Compound  System  Method  Remark  O 1s binding energy shift in the initial-state approximation, relative to the O mean in the pristine film [eV]  Initial-state contribution to the O 1s binding energy shift, referenced to the same atom with no defect present [eV]
amorphous InGaZnO4 of low density (5.24 g/cm³)  O atom (bonded to 1 In, 1 Ga and 1 Zn; 3.68 Å from the defect) at interstitial H (charge -1; as a hydroxyl; nearest metals Zn at 2.5 Å, In at 2.7 Å, Zn at 2.7 Å, Ga at 3.0 Å and Zn at 3.2 Å)  DFT (r2SCAN)  not checked against measurements; a learned potential made the glass; metals trap two of the electrons, and in HSE06 such forms are almost never as stable as charge +1; includes a lasting rearrangement of the glass; without the cell's charged background, about 0.2 eV higher per unit of positive charge; with the core hole its sign may differ  -0.56  0.01
a-In–Ga–Zn–O with cation ratio In:Ga:Zn = 3:2:1  O atom (bonded to 3 In; 3.03 Å from the defect) at an O vacancy holding one H (charge -1; as H on metal; the missing O was bonded to 2 In, 1 Ga and 1 Zn; nearest metals Ga at 2.1 Å, In at 2.1 Å, Zn at 2.4 Å, In at 2.5 Å and In at 3.6 Å)  DFT (r2SCAN)  not checked against measurements; a learned potential made the glass; metals trap two of the electrons, and in HSE06 such forms are almost never as stable as charge +1; includes a lasting rearrangement of the glass; without the cell's charged background, about 0.2 eV higher per unit of positive charge; with the core hole its sign may differ  -0.62  -0.33